First-principles data

compound & case & method & remark & core-level Mo 3d5/2 binding energy (from the Fermi level, calibrated to one measured line) [eV] & core-level Mo 3d5/2 binding-energy shift (relative to the substrate's own line) [eV] \\
\hline
(110) surface of molybdenum with a 2×1 superstructure of oxygen in threefold hollows at half-monolayer coverage & surface Mo atom (bonded to O and 10 Mo, and to S of the adsorbate; 1.1 Å below the adsorbate-free surface's top heavy atom) beside intact adsorbed MeSH, coverage 0.89 per nm² & RPBE ΔSCF on r2SCAN+rVV10 geometries & its lab check passed, but had no case like this; at best metastable, as a reacted form is lower & 228.04 & 0.15 \\